| Crystal | Case | Method | Shortest bond from adsorbate C to surface Ru [Å] | Longest C-C bond length within the adsorbate [Å] |
|---|---|---|---|---|
| cymene adsorbed on Ru(10-11) | cymene: p-cymene | rev-vdW-DF2 | 2.16 | 1.54 |